Simulation summary

Within r²SCAN+rVV10, the reaction Ta-O + HBr → Ta-Br + H-O of one molecule with one Ta-O bond in Ta2O5 in non-crystalline form (at a representative 1.93 Å Ta–O bond, attacked Ta coordinated by 5 O, leaving O by 2 Ta, Ta–O–Ta angle 135°, before adsorption of the molecule) (remark: a learned potential made the glass) is found to have a net Bader charge of the tantalum atom under attack of 2.91 e and a net atomic charge of the leaving O from Bader analysis of -1.18 e.